Computed values

formula, space group, system, method, remark, result
Fe3Co2Mn7, "P-4m2, No. 115", -, RPBE, doubtful: it includes the strain energy of another functional's geometry, E_f 0.20 eV atom⁻¹
Sr2NbTiO6, P4/mmm, -, WC, doubtful: it includes the strain energy of another functional's geometry, E_f -3.11 eV atom⁻¹
CoRu2Ni, "Cm, No. 8", -, SevenNet-l3i5 (machine-learned potential), -, E_f 0.16 eV atom⁻¹
Ga2CS, "P3m1, No. 156", +2% (0001) biaxial strain, DFT (r2SCAN), -, volume 16.6 A^3/atom